First-principles data

Calculations on a free-standing HfO$_2$ slab (parent phase: monoclinic P21/c, orientation: (111), cation layers: 6) (bare, doped with 1 Al for Hf and 1 interstitial H per 49 Å² cell, dopants in the outermost cation layer) with r2SCAN on r2SCAN+rVV10 geometries (remark: not checked against measurements) yield an E$_{sol}$ (from α-Al2O3 and H$_2$O, releasing m-HfO$_2$) of -0.052 eV per Al and a doping-induced shift of the dopant-side vacuum level relative to the far-side vacuum level of -0.53 eV.

Calculations on a free-standing (10-10) film of 6 cation layers cut from wurtzite (P63mc) GaN (2×1 cell, bare, doped with 1 Al for Ga per 33 Å² cell, dopants in the second cation layer) with r2SCAN on r2SCAN+rVV10 geometries (remark: not checked against measurements) yield a solution energy (taking up wurtzite AlN and giving off wurtzite GaN) of 0.029 eV per Al and a doping-induced shift of the dopant-side vacuum level relative to the far-side vacuum level of -0.03 eV.

With r2SCAN+rVV10, we obtain for a free-standing (0001) film of 6 cation layers cut from hexagonal (P-3m1) La2O3 (indexed on a 3.9 × 3.9 × 6.1 Å cell, 2×2 cell, bare, doped with 1 Al for La per 53 Å² cell, dopants in the middle layers) (remark: not checked against measurements) a solution energy (taking up corundum and giving off hexagonal La2O3) of 1.449 eV per Al and an unsigned change in vacuum-level step relative to the undoped film of 0.56 eV.

Calculations on a free-standing (110) film of 6 cation layers cut from rutile (P42/mnm) TiO2 (2×1 cell, bare, doped with 1 Al for Ti and 1 interstitial H per 38 Å² cell, dopants in the second cation layer) with r2SCAN on r2SCAN+rVV10 geometries (remark: not checked against measurements) yield a solution energy (taking up corundum and H2O and giving off rutile TiO2) of -0.110 eV per Al and a doping-induced shift of the dopant-side vacuum level relative to the far-side vacuum level of 0.09 eV.